a-SiO2 with 4.1 surface OH sites per nm², band of the Si-O stretch of OH bonded to Si (mixed with the bend of OH bonded to Si; motion of the slab's own bonds; the 2nd highest in wavenumber of 3 such; one mode per cell) at the reacting site after the step O-H* + SiMe3Cl → O-SiMe3* + HCl, slab model with a cell area of 1.5 nm² | PBEsol (remark: not checked against measurements; one small patch, and a learned potential made the glass; the product may have lower forms) | infrared band strength per cell for out-of-plane polarisation 96 km/mol
silicon (100)-(2×1) surface with one OH group and one hydrogen atom per dimer and the groups lined up on one side of the row, band of the Si-O stretch of OH bonded to Si (one mode per cell) at the reacting site after the step O-H* + O-MoO2Cl* → (O)2MoO2* + HCl (earlier: MoO2Cl2 binds at O-H and loses Cl as HCl), slab model with a cell area of 1.2 nm² | PBEsol (remark: not checked against measurements; the product may have lower forms) | infrared band strength per cell for out-of-plane polarisation 31 km/mol
β-Si3N4(0001) with 6.0 NH2 and 6.0 NH per nm², band of the antisymmetric N-H stretch of weakly hydrogen-bonded NH2 bonded to Hf and Si (the higher in wavenumber of 2 such; one mode per cell) at the reacting site after the step N-H* + N-Hf(NH2)3* → (N)2Hf(NH2)2* + NH3 (earlier: HfCl4 binds at N-H and loses Cl as HCl, then NH3 replaces the grafted group's Cl with NH2, releasing HCl (three times)), 1.5 nm² cell | rev-vdW-DF2 (remark: not checked against measurements; the product may have lower forms) | infrared band strength per cell for out-of-plane polarisation 2.1 km/mol